DFT results

compound  symmetry  case  method  remark  result
electron-impact polar dissociation of NS gas to S⁻ + N⁺  -  -  PBE0-D3(BJ)//ωB97X-D3(BJ)  not checked against measurements  thermochemical threshold E_th(0 K) 17.43 eV
initially bare wurtzite ZnO(101̄0) slab with 6.0 adsorbed HCl per nm²  -  in-plane supercell area: 1.34 nm2  HSE06//r²SCAN+rVV10  -  E_VBM − E_vac for the upper half of the slab -8.41 eV; LUMO energy of the top half of the slab with respect to the vacuum level -5.63 eV
one Rh adatom on Rh(111) with substitutional Sn at x = 0.25 in the first atomic layer  -  -  transition-state theory on r²SCAN+rVV10 with PBEsol's prefactor  not checked against measurements; the slab's magnetism may be an artefact; the added element's arrangement is assumed  single-path hopping rate in the most favourable direction at 25 °C 1.9e+07 s⁻¹; single-path hopping rate in the most favourable direction at 100 °C 1.9e+08 s⁻¹; single-path hopping rate in the most favourable direction at 250 °C 2.4e+09 s⁻¹; single-path hopping rate in the most favourable direction at 400 °C 1e+10 s⁻¹
gaseous IrF6  -  -  ωB97M-V//ωB97X-D3(BJ)  -  ground-state spin multiplicity 4
single In adatom on α-cristobalite SiO2(101) with 4.9 single silanols per nm²  -  not reacted with the substrate  PBEsol  the same calculation in r2SCAN+rVV10 missed its lab check  energy required to remove the adatom from the surface to vacuum as a free atom 0.60 eV
conversion of CH₃C(O)OOH and SiH₂F(GeH₃) to CH₃COOH and SiH₂F(OGeH₃) in an aqueous medium  -  pure water as a continuum only, non-dissociated solutes at 1 mol/L  ωB97M-V/C-PCM//B3LYP-D4  checked against only a few measurements  ΔG of reaction (25 °C) -463.9 kJ mol⁻¹
the gas-phase reaction VO(NH2)3 → VO(NH2)2 + NH2  -  -  PBE0-D3(BJ)  -  V-N internuclear distance to the outgoing ligand in the undissociated reactant 1.840 Å; summed Wiberg-Mayer bond order to the departing ligand 1.02; relaxed force constant of the bond that breaks 350 N/m; net charge on the dissociating ligand in the undissociated reactant from Bader analysis -0.45 e; D_e (frozen fragment geometries) 354 kJ mol⁻¹
surface reaction Ta(NH)Cl₃* → TaCl₃* + NH* on the N termination of ε-phase TaN(101̄1)  -  -  harmonic transition-state theory on r²SCAN+rVV10//rev-vdW-DF2  the same calculation in rev-vdW-DF2 missed its lab check on barriers; the saddle has no imaginary mode on a rigid slab; the barrier may be too low, as DFT didn't follow the whole path  lg(k_fwd/s⁻¹) at 200 °C 5.4; lg(k_fwd/s⁻¹) at 300 °C 6.7; lg(k_fwd/s⁻¹) at 400 °C 7.6; log10 of the backward rate constant in site⁻¹ s⁻¹ at 300 °C and unit coverages 5.8
WF₆ + Si₂Cl₆ → W(SiCl₃)F₅ + SiCl₃F (silylation, gas phase)  -  -  transition-state theory with Eckart tunneling on PW6B95-D3(BJ)//ωB97X-D3(BJ)  not checked against measurements  base-10 logarithm of the limiting high-pressure rate constant k_∞ in cm³ molecule⁻¹ s⁻¹ at 100 °C -48.4; base-10 logarithm of the limiting high-pressure rate constant k_∞ in cm³ molecule⁻¹ s⁻¹ at 200 °C -41.4; base-10 logarithm of the limiting high-pressure rate constant k_∞ in cm³ molecule⁻¹ s⁻¹ at 300 °C -36.8; base-10 logarithm of the limiting high-pressure rate constant k_∞ in cm³ molecule⁻¹ s⁻¹ at 400 °C -33.6
molybdenum monophosphide (MoP)  P6̄m2  freestanding 0.8 nm (0001) film, 5 atomic planes, Mo termination on each side, ordered N adsorption on the top surface at 5.5 atoms nm⁻², [112̄0] transport at 300 K  r2SCAN  not checked against measurements; for the clean film: magnetic here, unlike the bulk, perhaps spuriously; for the clean film: functionals differ widely on its moments  ballistic conductance relative to the clean film along the same crystal direction 0.498
C dangling bond back-bonded to three Si atoms near the Al₂O₃/4H-SiC(0001) interface  -  1.0 Å into the 4H-SiC from interface 2, the C face, (000-1), of 4H-SiC against Al2O3, total charge +1, reaction: among the atoms of C-H + H on an anion, a step that breaks C-H, O-Al and O-H and forms C-H, O-H and Al-O  HISS  one path at one site in one model; not checked against measurements  energy of the initial state relative to the neutral dangling bond alone, H2 in the gas and a hole at the valence edge of 4H-SiC -3.36 eV; energy of the final state relative to the neutral dangling bond alone, H2 in the gas and a hole at the valence edge of 4H-SiC -2.84 eV
β-Si₃N₄(0001) (6.0 NH₂/nm², 6.0 NH/nm²)  -  Si atom (in Cl5Si2; bonded to 3 Cl and Si) of the adsorbed product of the step N-H* + Si2Cl6 → N-Si(SiCl3)Cl2* + HCl (SiCl3 = trichlorosilyl), adsorbed at an areal density of 0.67/nm²  r²SCAN on r²SCAN+rVV10 geometries  the product may have lower forms  Si Bader charge (ground state) 2.00 e; QTAIM charge of Si in the presence of the core hole, including the hole's charge 1.35 e; Bader electrons gained by the adsorbate upon core-hole creation (overestimates the charge transfer) 0.14
Ir  Fm-3m  interstitial Cl, most stable site, Cl next to 4 Ir  r2SCAN  rough, from a coarse k-mesh  trace of the relaxation volume tensor 23.0 Å^3
extra Cu atom in amorphous SiOₓ with x = 1.5  -  for q = 0, averaged over cells with only the lowest-energy site of each counted  DD-PBE0 on r²SCAN geometries  not checked against measurements; the glass is a bond-switching model; the glass settled further in some cells  solution energy with a gas-phase Cu atom as reference -0.51 eV
3C-carborundum  F4̄3m  Ti dopant on a Si site (TiSi), uncharged  r²SCAN + T-matrix  not checked against measurements  resonant frequency of phonon–defect scattering 6.6 THz
gaseous nitric acid (HNO3)  -  O atom (bonded to N; one of 2 alike), isolated molecule  r²SCAN ΔSCF on r²SCAN+rVV10 geometries  -  O 1s binding energy (referenced to the vacuum level, calibrated to one measured line) 540.56 eV; ΔBE(O 1s) vs. gas-phase H₂O (reference O bonded to 2 H) 0.66 eV; initial-state component of the O 1s binding energy shift with respect to O coordinated by 2 H atoms in gaseous H₂O 1.95 eV; final-state term of ΔBE(O 1s) vs. gas-phase H₂O (reference O bonded to 2 H) -1.29 eV
bare W(110) slab  -  reaction Hf(OtBu)4 → C16H35HfO4* + H* (by C-H scission; Hf(OtBu)4 = tetrakis(tert-butoxo)hafnium) at a full inhibitor layer of butanethiol (bound by BuSH → C4H9* + S* + ½ H2; 2.7 per nm²), 1.48 nm² supercell, gas pressure 10 Pa  transition-state theory on rev-vdW-DF2//r²SCAN+rVV10  not checked against measurements; an unconfirmed saddle; the inhibitors move aside, over an unknown barrier; with estimated vibrations  Arrhenius activation energy for reaction from the adsorbed state (250 °C) 1.46 eV; log10 of the first-order rate constant for reaction of the adsorbed species, in s⁻¹, at 250 °C -4.3; log10 of the back-reaction rate constant in s⁻¹ at 250 °C 6.0; log10 of the reactive sticking probability at 250 °C -18.5
Mo(NH)(OH)Cl* dissociation to Mo(NH)Cl* + OH* on β-Mo₂N(001) (Mo/N termination)  -  -  harmonic transition-state theory on rev-vdW-DF2  this method missed its lab check on barriers  lg(k_fwd/s⁻¹) at 200 °C 6.3; lg(k_fwd/s⁻¹) at 300 °C 7.5; lg(k_fwd/s⁻¹) at 400 °C 8.3; log10 of the backward rate constant in site⁻¹ s⁻¹ at 300 °C and unit coverages 9.3
gas-phase reaction Sn(SiCl3)Cl3 → SnCl3 + SiCl3  -  -  a collision-limit estimate on PBE0-D3(BJ)  not checked against measurements  upper bound on log10(k∞/s⁻¹) at 200 °C -7.2; upper bound on log10(k∞/s⁻¹) at 300 °C -2.5; upper bound on log10(k∞/s⁻¹) at 400 °C 0.8
polar orthorhombic (Pca21) HfO2 with In on 6.25% of the cation sites and compensating vacancies on 1.56% of the O sites  -  stress-free, one quasi-random Hf30In2O63 cell, uniform polarization reversal with oxygen crossing the cation planes, through Pbcm  r²SCAN+rVV10  -  mean anion displacement relative to the cations 0.708 Å; path-averaged dynamical charge of the anion -2.04 e
rutile TiO₂ supercell (8 formula units) containing 1 oxygen vacancy and 2 Y substituting for Ti  -  (110) film with in-plane lattice fixed to IrO₂, most favorable arrangement found, space group Cm, No. 8, a ≤ b in the ideal rutile frame  PBEsol  the same calculation in PBEsol on the r2SCAN+rVV10 structure missed its lab check; the rutile cell is partly reconstructed; for one orientation of the dopants  optical dielectric constant along the a axis 5.30; ε_∞ (E ∥ b) 5.60; c-axis electronic dielectric constant 6.00
the Σ3 (112)[1-10] symmetric tilt grain boundary in rock-salt TiN  -  -  LAK + Landauer transport  the same calculation in r2SCAN missed its lab check on pure metals' clean boundaries  RA 1.28 fΩ m²; electron reflection coefficient R (mean) 62.1 %; Landauer conductance per unit cross-sectional area 0.4870 ×10¹⁵ S/m²
short-circuited Ni(111)/Hf₀.₅Zr₀.₅O₂(111)/Ni(111) capacitor with the film in the ferroelectric Pca2_1 phase  -  6 cation planes thick, ordered alloy, fcc Ni strained to fit the film, abrupt single-domain model, polarization counted from cubic fluorite, at the interface that the polarization points toward  r²SCAN+rVV10  not checked against measurements  interlayer spacing between the last cation layer of the film and the first electrode layer 2.59 Å; Δz_buckling (first electrode layer) 0.28 Å; net Bader charge on the half of the electrode adjacent to the interface -0.61 e/nm²; mean magnetic moment in the electrode's first plane 0.66 μB; average Bader charge per O atom in the film's outermost O layer -1.29 e; max. height of film O above the film's terminating cation layer 0.91 Å
gas-phase dissociative ionization e⁻ + Ta(NEt2)2 → Ta(NEt2)⁺ (rearranged) + NEt2 + 2 e⁻  -  -  B2GP-PLYP-D3(BJ)//ωB97X-D3(BJ)  not checked against measurements; a ground state's spin is unsure  thermochemical threshold E_th(0 K) 10.43 eV
isolated Cu⁰–Re⁰ atom pair  -  spin-polarized (unrestricted), lowest state found  scalar-relativistic ωB97M-V  unlike r2SCAN's  number of unpaired electrons (n_α − n_β) at r = 1.2 Å 2; number of unpaired electrons (n_α − n_β) at r = 2 Å 4; number of unpaired electrons (n_α − n_β) at r = 2.2 Å 4
SrAg₄Sb₂  R3̄m  geometry optimized at the r²SCAN level  r²SCAN + Boltzmann transport with a constant mean free path  this method missed its lab check; the mean Hall coefficient's sign depends on the scattering that is assumed  weak-field ordinary Hall coefficient at 295 K with the magnetic field along the a axis -39.3 ×10⁻¹⁰ m³/C; ordinary weak-field Hall coefficient at 295 K with the field along the c axis (negative for electron-like carriers) 33.9 ×10⁻¹⁰ m³/C; orientation-averaged normal Hall coefficient at 295 K (low field, negative for n-type conduction) -14.9 ×10⁻¹⁰ m³/C
InGaZnO₄:H (R3m, 6.25% substitution on the O site, [H] = 3.1×10²¹ cm⁻³)  -  crystal with Ga and Zn in separate layers, periodic array of neutral dopants, site beside 1 Ga and 3 Zn, at the undoped r2SCAN lattice, no spin-orbit coupling  LAK on r²SCAN geometries  the same calculation in HSE06 missed its lab check  calculated E_g(charged) − E_g(neutral) for the undoped host with as many extra electrons in jellium 0.034 eV; absorption-edge upshift ΔE (undoped host + jellium, same electron concentration n) 2.003 eV; electron optical effective mass (undoped host, same electron concentration, jellium background) 0.644 m0; intraband plasma frequency of the pure host at equal electron doping with a homogeneous neutralizing background 2.56 eV
dissociative (e,2e) reaction of gas-phase WI₅ leading to neutral WI₄ and the I⁺ ion  -  -  r²SCAN-D4//ωB97X-D3(BJ)  not checked against measurements; includes a large, rough spin-orbit shift  thermochemical threshold E_th(0 K) 11.55 eV
O-precovered Ru(0001) (0.25 ML, hcp sites, 2×2)  -  C atom (bonded to 3 H and Si; C-Si 1.89 Å) of intact adsorbed SiMe3(NEt2), adsorbed at an areal density of 0.99/nm²  r²SCAN+rVV10  -  shortest C-H bond distance 1.09 Å; length of the longest carbon–hydrogen bond 1.12 Å; height z (z = 0 at the top heavy atom of the adsorbate-free surface) 1.5 Å
a free-standing (101) film of 5 cation layers cut from polar orthorhombic (Pmn21) HfO2  -  indexed on a 3.4 × 5.1 × 3.8 Å cell, bare, faces named by its polarization as cut  LDA on r²SCAN+rVV10 geometries  not checked against measurements; the film left that phase as it relaxed, and what it became depends on the search  slab energy in excess of the bulk crystal divided by the total area of both surfaces 1.764 J/m^2; ΔE vs. bulk monoclinic (P21/c) 676.5 meV per cation; vacuum level (VL) offset of the +P face with respect to the −P face -0.04 eV
Pd9Si2  Pnma  -  rev-vdW-DF2  -  highest phonon wavenumber, LO-TO splitting not included 387 cm^-1; zero-point energy 0.030 eV atom⁻¹; S_vib at 298 K per mole of formula units 386.2 J/(mol K)
the aqueous equilibrium [AuCl3(H2O)] + Cl⁻ ⇌ [AuCl4]⁻ + H2O  -  -  PBE0-D3(BJ)/SMD//B3LYP-D4 with 12 explicit outer waters  the same calculation in ωB97M-V/SMD missed its lab check; the method's mean absolute error on like measurements is 2.2 log units  log K for binding at 25 °C 4.6